Calculated properties

formula; system; theory; remark; formation energy at the most stable site (charge -1, as a hydroxyl beside two trapped electrons) [eV]
amorphous indium gallium zinc oxide (In:Ga:Zn = 3:1:2 in atomic ratio) with interstitial hydrogen; 168-atom model no. 2, EF = E_CBM, chemical potential from ½H₂; HSE06 (relaxed in HSE06); "a learned potential made the glass; not checked against measurements; includes a lasting rearrangement of the glass"; 0.22